{"compound": "cubic boron nitride", "space_group": "F-43m, #216", "system": "oxygen-carbon pair (O_N–C_B), charge +1, spin 1/2, about C3v symmetry, nucleus: B with 1 O at 1.53 Å and 3 N at 1.53 to 1.55 Å, 2.91 Å from the atom with the most spin, mean of 3 alike", "method": "DD-PBE0 on HSE06 geometries", "isotropic hyperfine parameter a for ¹¹B [MHz]": -1.23, "¹¹B anisotropic hyperfine constant b (A∥ = a + 2b) [MHz]": 1.07, "boron-11 quadrupole coupling constant (QCC) [MHz]": 1.34, "spin density integrated over the atom's Voronoi cell [electrons]": 0.001}